Computed values

The $\mathrm{As_{N}}$–$\mathrm{F_{i}}$ center in alpha-GaN (charge 0, spin 1/2, about Cs symmetry, nucleus: Ga with 4 N at 1.93 to 1.95 Å, 4.5 Å from the atom with the most spin, mean of 2 alike) was studied in PBEsol on HSE06 geometries (remark: this charge is never the stable one), where its ⁶⁹Ga quadrupolar coupling constant C$_{Q}$ equals 6.30 MHz and its atomic spin population (Voronoi partitioning) equals 0.004 electrons.